Computed values

| crystal | space group | functional | result |
|---|---|---|---|
| InGaAl2P4 | I-4 | HSE | V/N 21.7 Å³/atom |
| Sb₄AlNAs₄ | I-4 | r²SCAN | lowest q = 0 optical phonon frequency ν_opt (minus sign if imaginary) 58.81 cm⁻¹ |